Computed values

r2SCAN meta-GGA predicts that Sc₄IrCu₂Zn(101̄0) surface (space group R3̄m) (t_film = 6.6 Å) has a WF of 3.43 eV. SOGGA gives the (10-10) surface of Nb2NiAl3 (space group P63/mmc) (4.4 Å film) a WF of 4.09 eV. r²SCAN+SOC gives Ba₃CaMg(001) surface (space group Cmcm) (t_film = 12.5 Å) a WF of 2.46 eV. r²SCAN+rVV10+SOC gives Hf₂Ta₃(001) surface (space group C2/m) (t_film = 14.5 Å) a WF of 3.46 eV. DFT (PBEsol) predicts that AgInSn₃(110) surface (space group C2/m) (t_film = 12.7 Å) has a WF of 4.13 eV. MGGAC gives YZn₄Ga₂(110) surface (space group Cmmm) (t_film = 7.7 Å) a WF of 4.49 eV. DFT (PBEsol) gives SrRuGe₃(112̄0) surface (space group P6₃/mmc) (t_film = 9.2 Å) a WF of 4.14 eV. r²SCAN+rVV10 predicts that the (100) surface of Sc2Ni2Si (space group Immm) (3.9 Å film) has a WF of 3.84 eV. HSE03+SOC gives RuWO₅(110) surface (space group Pmma) (t_film = 4.0 Å) a WF of 5.50 eV. r2SCAN meta-GGA gives the (11-20) surface of MgLa2NbO6 (space group R-3) (8.6 Å film) a WF of 3.32 eV. r²SCAN+D3(BJ) predicts that InBiO₂(101̄0) surface (space group P6₃/mmc) (t_film = 5.8 Å) (remark: doubtful) has a WF of 3.82 eV. r2SCAN meta-GGA gives FeCo₆Ga₅(010) surface (space group Cmmm) (t_film = 12.1 Å) (remark: doubtful) a WF of 4.64 eV.